DFT results

Compound, Space group, Method, Remark, ΔE_f [eV per atom]
I1 La1 O4 Sb2, P4/mmm, DFT-LDA, -, -2.26
Al4Ga2N3P3, Cm, rVV10, -, -0.57
Bi1 S3 Sc1, P21/m, r²SCAN+rVV10, doubtful: it includes the strain energy of another functional's geometry, -1.35
C3 Hf2 N1 Ta2, Pmmm, DFT-LDA, doubtful: it includes the strain energy of another functional's geometry, -1.10
S1 Sc4, R-3m, MACE-MPA-0 (machine-learned potential), -, -0.68
Ga1 In5 P4 Sb2, P3m1, HSE, doubtful: it includes the strain energy of another functional's geometry, -0.23
C1 Si9, Imm2, DFT-LDA, -, 0.11
C4 Mo1 Si2 W1, P3m1, r²SCAN+SOC, -, 0.13
C3 Ti5 V1, P31m, DFT-LDA, doubtful: it includes the strain energy of another functional's geometry, -0.62
As1 Cs1 Mg4 P2, P4/mmm, SG4, -, -0.60
lanthanum orthoniobate, P2/c, r²SCAN, -, -3.42
Cu1 K5 O2 Te1, P4/mmm, r²SCAN, -, -1.24
Sc4AsP2Te, Cmmm, r²SCAN+SOC, -, -1.58
Al2 Au1 Ba1 Ge1, I4mm, HSE, -, -0.58
Pd1 Si3 Sr1, I4mm, PET-OMAD-S (machine-learned potential), -, -0.61
Cd1 Hg2 Mg1 S4, P3m1, r²SCAN, -, -0.73